Calculated properties

Task: estimate the HSE06 result for an InGaS$_2$(100) slab [P2$_1$/m, no. 11] (12.7 Å film).
Answer: surface energy 0.1 J m⁻²

Q: What does r²SCAN give for a MgScCu$_2$Ga$_2$(11$\bar{2}$0) slab [P$\bar{3}$m1, no. 164] (4.2 Å film)?
A: The surface energy is 1.4 J m⁻².

Task: estimate the SevenNet-l3i5 (machine-learned potential) result for the (001) surface of TmAu2 [I4/mmm] (4.5 Å film).
Answer: surface energy 1.0 J m⁻²

Q: What does PET-OMat-S (machine-learned potential) give for a PdSnSe$_2$(11$\bar{2}$0) slab [R$\bar{3}$m, no. 166] (5.9 Å film)?
A: The surface energy is 0.3 J m⁻².

Q: What does r²SCAN give for a RbNbAsO$_5$Cl(100) slab [P4/nmm, no. 129] (10.0 Å film)?
A: The surface energy is 0.5 J m⁻².

Task: estimate the HSE06 result for a Ba$_2$CaSeO$_6$(110) slab [Fm$\bar{3}$m, no. 225] (8.7 Å film).
Answer: surface energy 1.3 J m⁻²

Task: estimate the PBEsol result for a BaMnP(100) slab [P4/nmm, no. 129] (3.8 Å film).
Answer: surface energy 1.1 J m⁻²

Task: estimate the HSE06 result for a Fe$_2$Sn$_{13}$(001) slab [P$\bar{1}$, no. 2] (15.7 Å film) (remark: doubtful: it includes the strain energy of another functional's geometry).
Answer: surface energy 0.6 J m⁻²

Q: What does HSE06 give for a RhIn$_2$(101) slab [I4/mcm, no. 140] (10.7 Å film) (remark: doubtful: it includes the strain energy of another functional's geometry)?
A: The surface energy is 0.9 J m⁻².

Task: estimate the PET-OMAD-S (machine-learned potential) result for a Pt$_7$Cu$_4$(010) slab [P$\bar{1}$, no. 2] (13.8 Å film).
Answer: surface energy 2.0 J m⁻²

Task: estimate the PET-OMat-S (machine-learned potential) result for a RbKSe$_5$(010) slab [Cm, no. 8] (8.4 Å film).
Answer: surface energy 0.2 J m⁻²

Q: What does HSE06 give for a ScZr$_4$In(010) slab [Cmmm, no. 65] (14.1 Å film) (remark: doubtful: it includes the strain energy of another functional's geometry)?
A: The surface energy is 2.1 J m⁻².